First-principles data

## polar orthorhombic (Pca21) Hf0.5Zr0.5O2 with Ca on 3.12% of the cation sites and Ta on 6.25% of the cation sites, stress-free, one quasi-random Zr15Hf14Ta2CaO64 cell
DFT-r2SCAN results
mean static dielectric constant at fixed strain: 24.2
static dielectric constant for E ∥ a (long axis), clamped cell: 21.0
ε22^S (static): 26.6
εc at fixed strain (static, polar axis): 25.0

## Q³ α-cristobalite SiO2(101) surface (4.9 SiOH nm⁻²), band of the Si-O stretch of OH bonded to Si (mixed with the motion of the slab's own bonds; bend of OH bonded to Si; the higher in wavenumber of 2 such; 2 modes per cell) at the reacting site after the step O-H* + SiMe2(NMe2)2 → O-SiMe2(NMe2)* + HNMe2, 1.6 nm² cell
rev-vdW-DF2 results
remark: not checked against measurements; the product may have lower forms
integrated IR absorption intensity per cell, polarised along the surface normal: 69 km/mol

## reaction Ni(iPr-amd)2* → Ni(CH3CH(CH3)NC(CH2)NCH(CH3)CH3)(iPr-amd)* + H* on Ni/Si-terminated NiSi(111) precovered with 3.9 CH3 per nm², 1.54 nm² cell, iPr-amd: N,N'-diisopropylacetamidinate
RPBE//rev-vdW-DF2 results
remark: an adsorbed state may be short-lived; the surface itself rearranges; the layer rearranges into a higher form than its reference, and a lower one may exist; the reactant is unbound in this method, so this means little
activation energy from the adsorbed reactant: 4.32 eV

## bare β-Si3N4(0001), reaction AlMe2* → AlMe* + Me* (further dissociation; following AlMe3 → AlMe2* + Me*; the grafted Al is bonded to three N and one Si of the surface), 1.50 nm² cell
r2SCAN+rVV10 results
remark: a ligand had already left the adsorbed group, unlike in the equation; the starting fragment isn't quite the equation's; charges from the smooth valence density
AIM charge of the reacting Si atom in the transition structure: 2.89 e
AIM charge of the reacting N atom in the transition structure: -2.26 e
AIM charge of the reacting Al atom in the transition structure: 2.35 e
AIM charge of the reacting C atom in the transition structure: -0.77 e

## surface reaction Co(CH2CHCH2)(CO)3(ads) → Co(CH2CHCH)(CO)3(ads) + H(ads) on Co/Si-terminated CoSi(100) with 14.1 Si adatoms per nm², 1.56 nm² cell
harmonic transition-state theory on RPBE//rev-vdW-DF2 results
remark: the surface itself rearranges; the reactant is unbound in this method, so this means little
log10(kf/s⁻¹) at 200 °C: 7.2
log10(kf/s⁻¹) at 300 °C: 8.3
log10(kf/s⁻¹) at 400 °C: 9.1

## hydrogen-free silicon oxycarbide glass with 9 atomic percent carbon (simulated as Si42C10O64), reaction Si-C + HBr → Si-Br + H-C of one molecule with one Si-C bond, at one 1.85 Å bond picked as typical, with the attacked Si bonded to 3 O and 1 C, and the leaving C to 4 Si at angles of 106°, 114° and 122° to the bond
r2SCAN on r2SCAN+rVV10 geometries results
remark: barely checked against measurements; the glass is a bond-switching model; probably about 0.2 eV too low, to judge by coupled cluster on molecules; the highest of 3 saddles; a higher saddle may lie on the way; the search may have missed a lower form
ΔE‡ (relative to the separated gas molecule and glass): 2.89 eV
E_act with respect to the molecule's most favorable state next to the bond: 3.03 eV

## F interstitial at the Σ3 (111)[1-10] symmetric tilt grain boundary in CsCl-type NiAl, most stable site, one solute atom per 0.57 nm²
DFT-r2SCAN results
minimum F-Ni distance from the solute: 2.17 Å
F solute Voronoi volume: 13.3 Å³

## m-HfO2, (Ti_Hf–Li_i) defect complex, charge -1, spin 1, about C1 symmetry, nucleus: O with 2 Hf at 2.00 to 2.02 Å and 1 Ti at 2.09 Å, 2.09 Å from the atom with the most spin
DD-PBE0 on HSE06 geometries results
isotropic ¹⁷O hyperfine constant A_iso: 1.45 MHz
anisotropic ¹⁷O hyperfine coupling constant b (A∥ = a + 2b): -0.75 MHz
e²qQ/h for ¹⁷O: -0.66 MHz
Voronoi spin population of the atom: 0.022 electrons

## Al,Y-codoped polar orthorhombic (Pca2_1) HfO2 with Al on 3.12% and Y on 3.12% of the cation sites and compensating vacancies on 1.56% of the O sites, stress-free, one quasi-random Hf30AlYO63 cell
r2SCAN+rVV10 results
remark: not checked against measurements
average ion-clamped dielectric constant ε∞: 4.63

## boron diffusion along the (11-22)[1-100] symmetric tilt grain boundary in hexagonal close-packed ruthenium
DFT-PBEsol results
remark: the same calculation in r2SCAN missed its lab check
activation energy Q for diffusion parallel to [1-100], incl. any defect formation: 3.11 eV
activation energy Q for diffusion parallel to [11-2-3], incl. any defect formation: 2.39 eV
activation energy in the easiest direction minus the bulk value: 0.58 eV
effective boundary activation energy with segregation, Qgb + E_seg, minus the bulk activation energy (lowest-Q direction): -1.04 eV

## a-In-Ga-O (cation ratio In:Ga = 1:2), Ga atom (bonded to 4 O; 2.98 Å from the defect) at interstitial H (charge +1; as a hydroxyl; nearest metals Ga at 2.3 Å, Ga at 2.4 Å, In at 2.5 Å, Ga at 3.0 Å and In at 3.0 Å)
DFT-r2SCAN results
remark: such values missed their lab check; a learned potential made the glass
nuclear quadrupole coupling constant C_Q of ⁷¹Ga: -16.6 MHz
ηQ: 0.32

## cubic hafnium nitride HfN [Fm-3m], germanium diffusing by the vacancy mechanism, on Hf's site, paired with a vacancy of Hf
DFT-r2SCAN results
remark: this method missed its lab check
activation energy for diffusion with a frozen-in vacancy concentration: 2.98 eV

## reaction HI* → H* + I* on Ru/Si-terminated CsCl-type RuSi(110) precovered with 5.1 I per nm², 0.97 nm² cell
rev-vdW-DF2 results
TS I···H distance (bond cleavage): 1.85 Å
abs(ν_imag) at the TS, rigid slab: 414 cm^-1
net adsorbate charge at the transition state from Bader analysis: -0.04 e
ZPE correction to the forward barrier: -0.08 eV

## clean MgO(100) surface, Si atom (in a molecule with no bond to the surface; bonded to N and 3 C; one of 2 alike) of intact adsorbed SiMe3(NHSiMe3), coverage 0.71 per nm²
r2SCAN+rVV10 results
Si-N bond distance: 1.74 Å
Si-C bond distance: 1.87 Å
z coordinate relative to the highest non-hydrogen atom of the slab without adsorbate: 4.1 Å

## Pd on Ta's site in amorphous Cu50Ta50, mean over sites
RPBE on r2SCAN geometries results
remark: the same calculation in r2SCAN missed its lab check; a learned potential made the glass; only 2 sites gave a value; sites were chosen for an easy hop of the host's atom
ΔQ relative to Ta self-diffusion (ΔEm − Eb, vacancy mechanism, Eb > 0 for attraction): 0.27 eV

## Si0.5Ge0.5(100)-(2×1), with one H on each dimer atom, etch step (*Ge)2(*SiH)Ge• + COF2(g) → (*Ge)2(*SiH)GeF + COF(g) (the dangling bond taking F from COF2), 1.22 nm² cell
transition-state theory on r2SCAN+rVV10 results
remark: this method missed its lab check on barriers; one random arrangement of the alloy; semilocal DFT tends to lower or remove radicals' barriers
log10 of the rate of passage through the TS in s⁻¹ per free site from the gas-phase reactant at 1 Torr and 25 °C: -13.5
log10 of the rate of passage through the TS in s⁻¹ per free site from the gas-phase reactant at 1 Torr and 250 °C: -6.5
log10 of the rate of passage through the TS in s⁻¹ per free site from the gas-phase reactant at 1 Torr and 600 °C: -2.6
log10 k (k in s⁻¹, reaction from the adsorbed state, 25 °C): -6.5
log10 k (k in s⁻¹, reaction from the adsorbed state, 250 °C): 1.7

## amorphous oxide with a metal composition of In:Ga:Zn = 2:3:1, O atom (bonded to 2 In and 1 Ga; 2.66 Å from the defect) at an O vacancy holding one H (charge -1; as H on metal; the missing O was bonded to 2 In and 2 Ga; nearest metals Ga at 1.8 Å, In at 2.4 Å, Ga at 2.5 Å, In at 3.1 Å and In at 3.3 Å)
DFT-r2SCAN results
remark: not checked against measurements; a learned potential made the glass; it may ionize in a larger cell; metals trap two of the electrons, and in HSE06 such forms are almost never as stable as charge +1; without the cell's charged background, about 0.2 eV higher per unit of positive charge; with the core hole its sign may differ
O 1s binding energy shift in the initial-state approximation, relative to the O mean in the pristine film: 0.32 eV
initial-state oxygen 1s core-electron binding energy minus that of the same atom without the defect: 0.24 eV

## substitutional Ru on the B site (Ru_B) in freestanding monolayer h-BN
dielectric-dependent range-separated hybrid r2SCAN results
remark: such values missed their lab check
donor level (+/0) above Ev: 1.68 eV
defect level ε(+1/0) with respect to the vacuum level: -6.17 eV
acceptor level (0/-) above Ev: 5.26 eV
defect level ε(0/-1) with respect to the vacuum level: -2.59 eV

## an O vacancy near the interface of amorphous La2O3 on amorphous HfO2, 3.5 Å into the amorphous La2O3 from interface 1, at a site bonded to 4 La
DFT-HSE06 results
remark: one site in one model; a metastable level; the glass itself may hold the carrier; the defect moves or rebonds away from this site; includes a wider rearrangement of the stack; not converged with the cell's size; a lower structure may be missing; this method missed its lab check
(+2/+1) charge transition level above the a-La2O3 VBM: 4.31 eV
(+2/+1) charge transition level below the CBM of amorphous La2O3: 0.41 eV
(+2/+1) charge transition level above the a-HfO2 VBM: 5.01 eV
(+2/+1) charge transition level below the CBM of amorphous HfO2: 0.54 eV

## gas-phase protolysis ScCp3 + CH3OH → Sc(CH3O)Cp2 + CpH
transition-state theory with Eckart tunneling on PW6B95-D3(BJ)//ωB97X-D3(BJ) results
remark: the same calculation in ωB97M-V missed its lab check on rates; overstated, as the saddle lies below the reactants
log10 k at 100 °C (high-pressure limit, k in cm³ molecule⁻¹ s⁻¹): -12.5
log10 k at 200 °C (high-pressure limit, k in cm³ molecule⁻¹ s⁻¹): -12.9
log10 k at 300 °C (high-pressure limit, k in cm³ molecule⁻¹ s⁻¹): -13.1
log10 k at 400 °C (high-pressure limit, k in cm³ molecule⁻¹ s⁻¹): -13.2

## an adlayer of CH3O on Al/Ru-terminated RuAl(110), 1.01 nm² cell
optB88-vdW//rev-vdW-DF2 results
remark: not checked against measurements
average formation energy per adsorbate at a coverage of 1.0 nm⁻², relative to gas-phase CH4, H2O and H2: 0.04 eV
average formation energy per adsorbate at a coverage of 3.0 nm⁻², relative to gas-phase CH4, H2O and H2: 0.07 eV
average formation energy per adsorbate at a coverage of 3.9 nm⁻², relative to gas-phase CH4, H2O and H2: 0.06 eV
average formation energy per adsorbate at a coverage of 5.9 nm⁻², relative to gas-phase CH4, H2O and H2: 0.07 eV
average formation energy per adsorbate at a coverage of 7.9 nm⁻², relative to gas-phase CH4, H2O and H2: 0.14 eV
average formation energy per adsorbate at a coverage of 8.9 nm⁻², relative to gas-phase CH4, H2O and H2: 0.30 eV

## Se on S's site in free-standing monolayer GeS (puckered)
r2SCAN+rVV10 results
remark: not checked against measurements
neutral formation energy referenced to solid Se and α-S: 0.18 eV

## amorphous oxide with a metal composition of In:Ga:Zn = 1:3:2, O atom (bonded to 1 In and 2 Ga; to 1 In, 1 Ga and 2 Zn without the defect; 1.59 Å from the defect) at an O vacancy (charge +2; the missing O was bonded to 3 Ga; nearest metals Ga at 1.9 Å, Ga at 2.1 Å, Ga at 2.4 Å, Ga at 3.3 Å and Ga at 3.3 Å)
HSE06 on r2SCAN geometries results
remark: such values missed their lab check; a learned potential made the glass; includes a lasting rearrangement of the glass
oxygen-17 quadrupolar coupling C_Q: 6.16 MHz

## Pmc21 MgZnO2 doped with 2.6×10^21 cm^-3 Sb on Zn sites (12.5% substitution), ordered alloy, periodic array of neutral dopants, at the undoped r2SCAN lattice, site symmetry m, no spin-orbit coupling
DFT-r2SCAN results
remark: not checked against measurements; the host is distorted throughout the cell; another form is close in energy, and other methods may prefer it
calculated mean energy of the majority-spin Sb p level in the gap relative to the VBM: 3.03 eV
calculated onset of the majority-spin Sb p-derived gap state above the VBM: 2.78 eV
calculated top of the spin-majority Sb p states within the gap relative to the valence band maximum: 3.18 eV
occupancy f of the majority-spin gap level with Sb p character: 100 %
Sb weight of the majority-spin Sb p gap level: 50 %